With DFT (r2SCAN), we obtain for LaYGa$_3$ (Cmcm) a calculated E$_g$ of 0.00 eV.

Calculations on TaNb$_3$Mo (P$\bar{1}$) with DFT (r2SCAN) yield a bare conduction-electron plasma energy E$_p$ of 6.50 eV, a minimum principal-axis bare plasma energy ħω_p,min of 5.82 eV, a lowest plasmon excitation energy of 10.56 eV, a plasmonic quality factor −ε$_1$/ε$_2$ at 633 nm of 0.12, a fraction of incident sunlight absorbed by an opaque specimen of 33 % and a daylight transmittance of a 10 nm film of 20 %.